Computed values

With DFT (r2SCAN), we obtain for SrCa2Se3 (space group P-3m1) a hole effective mass m_h* harmonically averaged over directions of 0.441 m₀.

Calculations on RhCuTe4 (space group P2/m, no. 10) (+1.6% [100] uniaxial strain, lateral dimensions fixed) with DFT-PBEsol yield a calculated energy band gap of 0.0 eV.

With r2SCAN+rVV10, we obtain for Ge4S5O3 (space group P1, no. 1) a cell volume per atom of 20 Å^3/atom.

Calculations on BaAuGaSn2 (space group I4mm, no. 107) with PET-OMat-S (machine-learned potential) yield a heat of formation of -0.6 eV per atom.

With BEEF-vdW, we obtain for Pb2SeS3 (space group Fmm2) a Hill shear modulus of 19.23 GPa, a VRH Young's modulus of 50.77 GPa, a Γ-point frequency of the computational cell's topmost phonon branch of 454.5 1/cm, a VRH Poisson's ratio of 0.320, a longitudinal sound velocity v_l (polycrystalline) of 3.388 km/s and a polycrystalline transverse sound velocity of 1.742 km/s.

With MACE-MPA-0 (machine-learned potential), we obtain for Cd2MgZn3O6 (space group P1) (remark: without LO-TO splitting) a highest optical phonon frequency at Γ of 505 1/cm.

With DFT-PBEsol, we obtain for GaAl3AsP2Sb (space group Amm2, no. 38) (remark: doubtful: the gap is so narrow that the bands may be inverted) a hole effective mass m_h* harmonically averaged over directions of 0.246 m₀.

Calculations on Ga6Se5S (space group P3m1, no. 156) (at a pressure of 3 GPa) with HSE06+D3(BJ) (remark: without LO-TO splitting) yield a highest optical phonon frequency at Γ of 353 1/cm.